Ag2BeCl4 (space group I-42m, No. 121) by M06-SX (remark: doubtful: it relaxed to a cell whose proportions differ from the given one's by over 8%) => calculated bandgap 4.40 eV
Mo3W2Nb2 (space group C2/m, No. 12), (100) face, 14.9 Å film by OFR2 => calculated bandgap 0.00 eV
IrSbP (space group P21/c, No. 14) by r2SCAN meta-GGA => calculated bandgap 1.08 eV
AgHf (space group P4/nmm, No. 129), (001) face, 19.6 Å film by GAM => calculated bandgap 0.00 eV
Sr4SbBr5 (space group C2/m), (100) surface, 9.2 Å film by HSE06 hybrid DFT => calculated bandgap 2.33 eV
SnTi2N, (11-20) film, about 8 Å thick (on the ordered crystal's own axes), with Si for the outermost Sn by HSE06 hybrid DFT => calculated bandgap 0.00 eV
NbV3Mo2Al2 (space group C2) by r2SCAN meta-GGA => calculated bandgap 0.00 eV
Al8Ru3FeTi4 (space group P-43m, No. 215) by ωB97X => calculated bandgap 4.38 eV
Pt7ZrSi2 (space group I4/mmm, No. 139) by r2SCAN meta-GGA => calculated bandgap 0.00 eV
ZnSnS2 (space group P63mc, No. 186) by MS0 => calculated bandgap 0.63 eV
B1 ZnSe by r²SCAN+SOC => calculated bandgap 0.00 eV [experiment: ZnSe (F-43m): band gap = 2.6 eV (300 K)]
Ni5Ru4V4 (space group I4/m, No. 87), (100) face, 9.2 Å film by DFT-LDA => calculated bandgap 0.00 eV
GaAuCa2 (space group Amm2, No. 38), (010) face, 4.1 Å film by HSE06 hybrid DFT => calculated bandgap 0.00 eV
α-Rb2Te (space group Pnma), (110) surface, 9.4 Å film by WC => calculated bandgap 1.80 eV [experiment: bulk Rb2Te (phase not stated): band gap = 3.3 eV]
RuSbAs (space group P21/c, No. 14), (010) face, 16.1 Å film by TM (remark: doubtful: the gap is so narrow that the bands may be crossed or inverted) => calculated bandgap 0.11 eV
ordered LaSe0.8S0.2 (space group I4/mmm, No. 139), (100) face, 8.5 Å film by HSE06 hybrid DFT => calculated bandgap 0.00 eV
AuPt2Hf, (110) film, about 12 Å thick, with Cu for the outermost Au by HSE06 hybrid DFT => calculated bandgap 0.00 eV
RhRb3Cl5F (space group Cm, No. 8) by HSE06 hybrid DFT => calculated bandgap 3.64 eV
SnS (space group P21/m) by mBEEF => calculated bandgap 0.48 eV [experiment: SnS (Pnma): band gap = 1.08 eV (300 K, optical absorption)]
NbCuTe2 (space group P21/m), (010) surface, 3.8 Å film by DFT (PBEsol) => calculated bandgap 0.00 eV
SnNi (space group P6/mmm, No. 191) by HSE06 hybrid DFT => calculated bandgap 0.00 eV
In2La6N (space group Fm-3m, No. 225), (111) face, 17.5 Å film by HISS => calculated bandgap 0.00 eV
Sn2Ni3Zr2 (space group R3m, No. 160), (11-20) face, 8.7 Å film by DFT (PBEsol) => calculated bandgap 0.00 eV
VNbZr2N4 (space group P1, No. 1) by PBEsol+DMFT => calculated bandgap 0.00 eV